First-principles data

Crystal, System, Functional, Remark, ¹⁷O C_Q [MHz]
amorphous InGaZnO₄ (a-InGaZnO₄), "O atom (bonded to 1 In, 1 Ga and 1 Zn; 2.96 Å from the defect) at an O vacancy holding one H (charge -1; as H on metal; the missing O was bonded to 1 In, 1 Ga and 1 Zn; nearest metals Zn at 2.0 Å, In at 2.1 Å, Ga at 2.2 Å, Ga at 2.6 Å and Ga at 2.9 Å)", LAK on r²SCAN geometries, "such values missed their lab check; a learned potential made the glass; it may ionize in a larger cell; metals trap two of the electrons, and in HSE06 such forms are almost never as stable as charge +1", 5.15